Simulation summary

Crystal; Space group; Case; Method; Remark; Isotropic HFCC of ²⁹Si [MHz]; Anisotropic HF interaction constant b for ²⁹Si (defined by A∥ = a + 2b) [MHz]
4H-silicon carbide; -; Ti–N defect pair (Ti_Si–Nᵢ), 4H polytype, charge +2, spin 1/2, on the quasi-cubic site of Si, about Cs symmetry, nucleus: Si with 1 N at 1.83 Å and 3 C at 1.83 to 1.88 Å, 1.83 Å from the atom with the most spin; DD-PBE0 on HSE06 geometries; the isotropic part lacks core polarization; 10.4; 0.25
Si (silicon); -; Sn–Te defect pair (Sn_Si–Te_Si), charge +1, spin 1/2, about C3v symmetry, nucleus: Si with 4 Si at 2.35 to 2.36 Å, 3.62 Å from the atom with the most spin, mean of 6 alike; HSE06; "probably depends on the cell's size; the isotropic part lacks core polarization"; -9.68; -0.45
α-quartz SiO2; P3221; Ir on Si's site, charge -1, spin 1, about C2 symmetry, nucleus: Si with 4 O at 1.60 to 1.63 Å, 3.03 Å from the atom with the most spin, mean of 2 alike; PBEsol on HSE06 geometries; the isotropic part lacks core polarization; -1.19; -0.84
zinc-blende SiGe; -; Sn–vacancy defect pair (Sn_Ge–V_Si), an ordered alloy, charge 0, spin 1, about C3v symmetry, nucleus: Si with 4 Ge at 2.39 to 2.41 Å, 2.4 Å from the atom with the most spin, mean of 6 alike; PBEsol on HSE06 geometries; "the ground state is unsure; probably depends on the cell's size; the isotropic part lacks core polarization"; -4.30; -2.03
beta-silicon nitride; No. 176; Al–Ti defect pair (Al_Si–Ti_Si), charge 0, spin 1/2, about C1 symmetry, nucleus: Si with 4 N at 1.73 to 1.74 Å, 3.34 Å from the atom with the most spin; PBEsol on HSE06 geometries; the isotropic part lacks core polarization; 4.45; -0.35
zircon-type hafnium silicate; -; P–P defect pair (P_Si–P_Si), charge +1, spin 1/2, about C1 symmetry, nucleus: Si with 4 O at 1.62 to 1.63 Å, 5.51 Å from the atom with the most spin; DD-PBE0 on HSE06 geometries; "this charge is never the stable one; the isotropic part lacks core polarization"; -1.71; -0.20
sinoite (disilicon dinitride oxide); -; F–P defect pair (F_O–P_Si), charge -1, spin 1/2, about C1 symmetry, nucleus: Si with 1 O at 1.63 Å and 3 N at 1.70 to 1.73 Å, 4.7 Å from the atom with the most spin; DD-PBE0 on HSE06 geometries; "this charge is never the stable one; the isotropic part lacks core polarization"; -43.9; -2.29